First-principles data

formula & symmetry & theory & remark & highest zone-center phonon frequency [cm⁻¹] \\
\hline
Ti₃WAl₄ & #12 & DFT-PBEsol & without LO-TO splitting & 357 \\
KRhSe2 & R3m & DFT-HSE06 & without LO-TO splitting & 248 \\
Zr₄TiCu & #123 & DFT-PBEsol & without LO-TO splitting & 215 \\
NbIrSi & #216 & DFT (LDA) & without LO-TO splitting & 291 \\